Ac5RuS4 (space group C2/m), (010) surface | RPBE | DFT (RPBE) adsorption energy for N*: -1.05 eV
SnHf11N16 (space group P-4) | r2SCANh | bandgap calculated with spin–orbit coupling (SOC): 2.20 eV | density: 12.59 g cm⁻³ | formation energy ΔEcp relative to the most competing phases: 147 meV atom⁻¹
FeSi15H14 (space group P1) | r²SCAN | net magnetic moment μ: 0.00 μB per atom
TaSb3O8 (space group Pc) | r²SCAN | net magnetic moment μ: 0.00 μB per atom
ordered In1.5Ga0.5O3 (space group R3) | HSE06 | formation enthalpy: -1.67 eV/atom
Mo2MgO7 (space group Pa-3) | r²SCAN | calculated band gap: 4.03 eV
LaPdSe (space group P63/mmc), (10-11) surface | PBEsol | E_surf: 0.77 J/m²
Mn8Mg4Ba5K2As12 (space group P-3m1) | HSE06 | calculated band gap: 0.00 eV
Cs2LiScAs2 (space group P-4m2) | r2SCAN+rVV10 | formation enthalpy: -0.98 eV/atom
Hf7CeO16 (space group P1) | DD-r2SCANH with spin-orbit coupling | calculated band gap: 4.06 eV
H6O13N4 (space group C2) | r2SCAN+rVV10 | calculated band gap: 3.63 eV
Au3BaCs (space group Cmcm) | PBEsol | bulk modulus B: 21 GPa
FeCo2Al4 (space group I4/mmm) | r2SCAN, from the Fermi surface | mean plasma energy ħω_p: 3.07 eV
Pd3Cu2Au4Sn (space group Cmmm), (010) surface | r2SCAN+rVV10 | work function Φ: 5.00 eV
(201)-oriented β-WSnO4 surface | PBEsol | E_vac − E_VBM: 6.45 eV
(221)-oriented CsCl-type InNi surface, no spin | r²SCAN | E_surf: 1.19 J/m²
AlOs3Ti2 (space group P-3m1) | r²SCAN | mean atomic volume: 14.2 Å^3/atom
Cu6Te3S (space group R3c) | r2SCAN+rVV10 | formation enthalpy: -0.07 eV/atom
(0001)-oriented Mo4Ti3Li3Si4N16 surface (space group P-3m1) | r²SCAN | E_surf: 0.04 J/m²
(100)-oriented Ti2Ba2Si3O12 surface (space group P2_13) | r²SCAN | E_surf: 1.11 J/m²
Sn11Ba9O30 (space group P1) | r²SCAN | net magnetic moment μ: 0.00 μB per atom
tetragonal GeS2 (space group I-42d), phosphorus-for-sulfur substitution | the study of a defect (r2SCAN+rVV10, along one configuration coordinate) | room-temperature spectral width of the acceptor emission: 0.33 eV | total Huang-Rhys (HR) factor of the defect centre: 8.3
(001)-oriented PtNiV surface (space group Imm2), no spin | r²SCAN | E_surf: 2.77 J/m²
AlPd2Mg (space group Fm-3m) | r²SCAN | density: 7.40 g cm⁻³ | formation energy ΔEcp relative to the most competing phases: -2 meV atom⁻¹ | atomisation energy per atom: 4.21 eV/atom | total DOS at the Fermi energy: 0.36 per eV per atom